Compound	Symmetry	Method	Result
BaLaGaO4	P212121, No. 19	DFT-r2SCAN	single-axis rms displacement u_rms (Ba, 0 K) 0.038 Å; single-axis rms displacement u_rms (La, 0 K) 0.033 Å; single-axis rms displacement u_rms (Ga, 0 K) 0.037 Å; single-axis rms displacement u_rms (O, 0 K) 0.063 Å
Ga2Se2S	I41md, No. 109	r2SCAN+rVV10	single-axis rms displacement u_rms (Ga, 0 K) 0.046 Å; single-axis rms displacement u_rms (Se, 0 K) 0.045 Å; single-axis rms displacement u_rms (S, 0 K) 0.067 Å
Sm4O4Se3	Amm2, No. 38	DFT-r2SCAN	single-axis rms displacement u_rms (Sm, 0 K) 0.032 Å; single-axis rms displacement u_rms (O, 0 K) 0.054 Å; single-axis rms displacement u_rms (Se, 0 K) 0.044 Å
Y4Zr3O12	P1, No. 1	DFT-r2SCAN	single-axis rms displacement u_rms (Y, 0 K) 0.034 Å; single-axis rms displacement u_rms (Zr, 0 K) 0.033 Å; single-axis rms displacement u_rms (O, 0 K) 0.055 Å
WMn2B4	Immm, No. 71	DFT-r2SCAN	single-axis rms displacement u_rms (W, 0 K) 0.025 Å; single-axis rms displacement u_rms (Mn, 0 K) 0.036 Å; single-axis rms displacement u_rms (B, 0 K) 0.053 Å
DySCl	P21/c, No. 14	DFT-r2SCAN	single-axis rms displacement u_rms (Dy, 0 K) 0.034 Å; single-axis rms displacement u_rms (S, 0 K) 0.050 Å; single-axis rms displacement u_rms (Cl, 0 K) 0.060 Å
NdMg12	I4/mmm, No. 139	DFT-r2SCAN	single-axis rms displacement u_rms (Nd, 0 K) 0.041 Å; single-axis rms displacement u_rms (Mg, 0 K) 0.066 Å
K2PtS2	Immm, No. 71	DFT-r2SCAN	single-axis rms displacement u_rms (K, 0 K) 0.063 Å; single-axis rms displacement u_rms (Pt, 0 K) 0.033 Å; single-axis rms displacement u_rms (S, 0 K) 0.053 Å